HSE06 run on Ga₁₇Ca₁₈SbSe₁₈S₂₇ (P3m1) finished: computed E_gap with SO coupling = 1.20 eV